First-principles data

1. pristine molybdenum (110) substrate, surface Mo atom (bonded to 10 Mo, and to I of the adsorbate; level with the adsorbate-free surface's top heavy atom; one of 9 alike) beside reacted SiI4 (split into Si (on Mo) and 4 × I (on Mo)), surface coverage 0.89 nm⁻²: RPBE ΔSCF on r2SCAN+rVV10 geometries (remark: its lab check passed, but had no case like this; other products may be lower) core-level Mo 3d5/2 binding energy (from the Fermi level, calibrated to one measured line) 227.70 eV, core-level Mo 3d5/2 binding-energy shift (relative to the substrate's own line) -0.19 eV